Calculated properties

We ran r²SCAN on Ag8Al7MoF32 in P-1 and found that its ΔEf is -2.9 eV atom⁻¹.
We ran HSE on K4BaTeBr4 in I4/m and found that its calculated bandgap is 3.1 eV.
We ran r²SCAN on Pt2CuSn4 in R-3m and found that its atomic volume is 21 Å^3/atom.
When SrMgSbCl in P4/nmm, #129 is calculated with a search for surface states (r2SCAN+rVV10) (remark: may differ on a face or cut of like energy), the surface band gap (semilocal DFT) is 1.48 eV.
When InGaTe2 in P21/c is calculated with r2SCAN+rVV10, the D_calc is 5.53 g/cm3 and the cohesive energy Ec is 3.08 eV atom⁻¹.
When the (1 1 1) facet of Hf6N in Pmma, #51 is calculated with r²SCAN, the work function is 3.9 eV.
When the (201) surface of CaPt3P in P4/nmm is calculated with learned potential, on a structure that it relaxed and DFT didn't, the O adsorption energy from a machine-learned potential (geometry optimized with that potential, not DFT) is 0.39 eV.
When YBi3S6 in R-3m, #166 is calculated with r2SCAN+rVV10, the D_calc is 5.80 g/cm3, the energy relative to competing phases is 53 meV per atom and the cohesive energy Ec is 3.94 eV atom⁻¹.
We ran the study of a defect (r2SCAN, against HSE06's band edges) on a P substitutional on S in Li4Hg2Al2SiS9 in C2, #5 and found that its defect formation energy (DFE) with EF at the center of the band gap, under defect-favoring growth conditions is 0.89 eV.
When CsRb2SeF in Pna21 is calculated with r²SCAN, the D_calc is 3.94 g/cm3, the energy relative to competing phases is 17 meV per atom and the cohesive energy Ec is 3.01 eV atom⁻¹.
We ran r2SCAN+rVV10 on the (3 1 0) facet of Y2O2(SO4) in C2/c, #15 and found that its surface formation energy is 0.9 J m⁻².
We ran r2SCAN+rVV10 on BaCaSi2N4 in Pbcm, #57 and found that its D_calc is 4.35 g/cm3 and its cohesive energy Ec is 5.57 eV atom⁻¹.
When Zn2V2O7 in P-1, #2 (no spin) is calculated with r2SCANh, the calculated bandgap is 3.7 eV.
We ran r2SCAN+rVV10 on half-Heusler LiMgSb in F-43m, #216 and found that its D_calc is 3.55 g/cm3, its energy relative to competing phases is 213 meV per atom and its cohesive energy Ec is 2.55 eV atom⁻¹.
When Ni3InSnS2 in C2/m, #12 is calculated with r²SCAN, the bulk modulus B0 is 65 GPa.
We ran r²SCAN on Cs2InAlF6 in Fm-3m, #225 and found that its mean surface energy of the equilibrium morphology is 0.17 J m⁻², its ECS flatness is 1, its equilibrium crystal shape (ECS) elongation is 1 and its nanoparticle formation energy (size 5 nm) is -3.131 eV atom⁻¹.
When KBaScPoO6 in P4/nmm, #129 (element: O, face: (1 0 0)) is calculated with r²SCAN, the E_f(V_O) at the surface is -0.34 eV.
We ran r²SCAN on the (01-18) surface of HfTa2C2 in R-3m and found that its surface formation energy is 2.7 J m⁻².
We ran r²SCAN on Ni8Sn4AsTe7 in P63mc, #186 and found that its magnetic moment per atom is 0.0 μB/atom.
We ran r²SCAN on HfPd in Pnma, #62 and found that its bulk modulus B0 is 156 GPa.
We ran r²SCAN on a neutral Al vacancy in Al2AsP in P-4m2, #115 and found that its change in net magnetic moment per vacancy is 3 Bohr magnetons.
When InGeSiAs in I212121 is calculated with r²SCAN, the magnetic moment per atom is 0.0 μB/atom.
We ran r²SCAN on Ba16HfOsW6O40 in P1, #1 and found that its elastic shear modulus is 44 GPa and its Young's modulus is 111 GPa.
When Y2C2Te in I41/amd, #141 is calculated with r2SCAN+rVV10, the atomic volume is 20 Å^3/atom.